Computed values

compound	symmetry	system	functional	result
indium vanadate	I4_1/a	strained +1.5% in shear between [100] and [001]	DFT-PBEsol	calculated smallest direct gap 1.682 eV
AuNbN2	R-3m	-	DFT-HSE06	calculated smallest direct gap 0.747 eV
C4H5IN2O	P-1	(010)-plane biaxial strain: -1.5%	HSE06+D3	calculated smallest direct gap 4.979 eV; energy relative to the unstrained cell 0.693 meV/atom; mean in-plane stress, positive in tension -0.379 GPa
CaCu2Te2	P-3m1	-	DFT (LDA)	calculated smallest direct gap 1.016 eV